Simulation summary

Compound; System; Functional; Remark; Result
free-standing (112) slab of tetragonal (P42/nmc) ZrO2 with 8 cation layers; indexing cell: 3.6 × 3.6 × 5.2 Å, surface substitution: O → 2 F, count on each face: 3 per 37 Å² cell; r²SCAN+rVV10; "not checked against measurements; it may have no barrier to the lower form; only metastable"; "spacing between cation layers 1 and 2 (counted from the surface, mean of both faces) 1.736 Å; spacing between cation layers 2 and 3 (counted from the surface, mean of both faces) 1.973 Å; spacing between cation layers 3 and 4 (counted from the surface, mean of both faces) 1.816 Å; spacing between cation layers 4 and 5 (counted from the surface, mean of both faces) 1.825 Å"
a free-standing (100) film of 2 cation layers cut from polar orthorhombic (Pca21) HfO2; polar axis c, with 2 × (O replaced by 2 F) on each face per 25 Å² cell; r²SCAN+rVV10; not checked against measurements; spacing between cation layers 1 and 2 (counted from the surface, mean of both faces) 2.656 Å
free-standing (011) slab of polar orthorhombic (Pca21) Hf0.5Zr0.5O2 with 8 cation layers; polar axis along [001], Hf and Zr ordered in alternate layers, 1×2 supercell, OH⁻ and H⁺ adsorbed on the positive and negative faces respectively, 3 of each per 75 Å²; r²SCAN+rVV10; "not checked against measurements; it may have no barrier to the lower form; only metastable"; "spacing between cation layers 1 and 2 (counted from the polarization's positive face) 1.451 Å; spacing between cation layers 2 and 3 (counted from the polarization's positive face) 1.890 Å; spacing between cation layers 3 and 4 (counted from the polarization's positive face) 1.709 Å; spacing between cation layers 4 and 5 (counted from the polarization's positive face) 1.774 Å; spacing between cation layers 5 and 6 (counted from the polarization's positive face) 1.779 Å; spacing between cation layers 6 and 7 (counted from the polarization's positive face) 1.802 Å"